First-principles data

| Compound | Symmetry | Method | Result |
|---|---|---|---|
| LaRhN | P42/mmc | DFT (r2SCAN) | La 5d partial density of states at the Fermi level per eV per La atom 0.19; La 4f partial density of states at the Fermi level per eV per La atom 0.047; Rh 4d partial density of states at the Fermi level per eV per Rh atom 0.45; N 2p partial density of states at the Fermi level per eV per N atom 0.20 |
| tetragonal In<sub>12</sub>GeBi<sub>3</sub> | P4/mmm | DFT (r2SCAN) | In 5s partial density of states at the Fermi level per eV per In atom 0.15; In 5p partial density of states at the Fermi level per eV per In atom 0.27; Ge 4s partial density of states at the Fermi level per eV per Ge atom 0.053; Ge 4p partial density of states at the Fermi level per eV per Ge atom 0.68; Bi 6s partial density of states at the Fermi level per eV per Bi atom 0.047; Bi 6p partial density of states at the Fermi level per eV per Bi atom 0.57 |
| Y2MgSe3 | I4/mmm | DFT (r2SCAN) | Y 4d partial density of states at the Fermi level per eV per Y atom 0.65; Se 4p partial density of states at the Fermi level per eV per Se atom 0.058 |
| tetragonal La<sub>2</sub>Ni<sub>4</sub>SnGe<sub>3</sub> | P-4m2 | DFT (r2SCAN) | Ge 4p partial density of states at the Fermi level per eV per Ge atom 0.44 |
| monoclinic TiFeP | P2<sub>1</sub>/m | DFT (r2SCAN) | Ti 3d partial density of states at the Fermi level per eV per Ti atom 0.68; Fe 3d partial density of states at the Fermi level per eV per Fe atom 0.65; P 3p partial density of states at the Fermi level per eV per P atom 0.066 |
| NiIr | C2/m | DFT (r2SCAN) | Ni 3d partial density of states at the Fermi level per eV per Ni atom 1.11; Ir 5d partial density of states at the Fermi level per eV per Ir atom 0.97 |
| Li3Pu2HfSe6 | C2/m | DFT (r2SCAN) | Pu 6d partial density of states at the Fermi level per eV per Pu atom 0.25; Pu 5f partial density of states at the Fermi level per eV per Pu atom 2.52; Hf 5d partial density of states at the Fermi level per eV per Hf atom 0.66; Se 4p partial density of states at the Fermi level per eV per Se atom 0.041 |
| rhombohedral Sn<sub>4</sub>Te<sub>3</sub>S | R-3m | r²SCAN+rVV10 | Sn 5s partial density of states at the Fermi level per eV per Sn atom 0.001; Sn 5p partial density of states at the Fermi level per eV per Sn atom 0.006; Te 5s partial density of states at the Fermi level per eV per Te atom 0.002; Te 5p partial density of states at the Fermi level per eV per Te atom 0.001; S 3p partial density of states at the Fermi level per eV per S atom 0.001 |
| L21 Co<sub>2</sub>VAl | - | DFT (r2SCAN) | Co 3d partial density of states at the Fermi level per eV per Co atom 0.19; V 3d partial density of states at the Fermi level per eV per V atom 0.58; Al 3p partial density of states at the Fermi level per eV per Al atom 0.10 |
| AgGe13Si17P | Pm | DFT (r2SCAN) | Ag 4d partial density of states at the Fermi level per eV per Ag atom 0.28; Ge 4s partial density of states at the Fermi level per eV per Ge atom 0.011; Ge 4p partial density of states at the Fermi level per eV per Ge atom 0.040; Si 3p partial density of states at the Fermi level per eV per Si atom 0.13; P 3p partial density of states at the Fermi level per eV per P atom 0.44 |
| tetragonal Pt<sub>7</sub>InBi<sub>2</sub>P<sub>2</sub> | I4/mmm | DFT (r2SCAN) | Pt 5d partial density of states at the Fermi level per eV per Pt atom 0.18; In 5s partial density of states at the Fermi level per eV per In atom 0.070; In 5p partial density of states at the Fermi level per eV per In atom 0.096; Bi 6s partial density of states at the Fermi level per eV per Bi atom 0.044; Bi 6p partial density of states at the Fermi level per eV per Bi atom 0.42; P 3p partial density of states at the Fermi level per eV per P atom 0.18 |
| SnRhY₄Ge₄ | C2/m, No. 12 | DFT (r2SCAN) | Y 4d partial density of states at the Fermi level per eV per Y atom 0.47; Rh 4d partial density of states at the Fermi level per eV per Rh atom 0.44; Sn 5s partial density of states at the Fermi level per eV per Sn atom 0.14; Sn 5p partial density of states at the Fermi level per eV per Sn atom 0.25; Ge 4s partial density of states at the Fermi level per eV per Ge atom 0.031; Ge 4p partial density of states at the Fermi level per eV per Ge atom 0.19 |